Computed values

HSE06 gives Cd₂PbRb₂Se₄ (space group C2/m) an avg. distance from Rb to its 14 NNs of 3.929 Å.